DFT results

* (110)-oriented silicon with hydrogen surface termination outside the reaction site, band of the Ge-H stretch of GeH3 bonded to Si (one mode per cell) at the reacting site after the step GeH4(g) → GeH3* + H* (at two bonded surface atoms (bare Si and bare Si)), 1.3 nm² surface cell: rev-vdW-DF2 (remark: not checked against measurements; the product may have lower forms) infrared intensity (per cell, field normal to the surface) 0.0 km/mol
* hydroxylated α-cristobalite SiO2(101) (single silanols, 4.9 OH/nm²), band of the antisymmetric N-C stretch of CH3 bonded to N (mixed with the skeletal bend at Si bonded to C, two N and O; the higher in wavenumber of 2 such; one mode per cell) at the reacting site after the step O-H* + SiMe2(NMe2)2 → O-SiMe(NMe2)2* + CH4, 1.6 nm² surface cell: r2SCAN+rVV10 (remark: not checked against measurements; the product may have lower forms) infrared intensity (per cell, field normal to the surface) 12 km/mol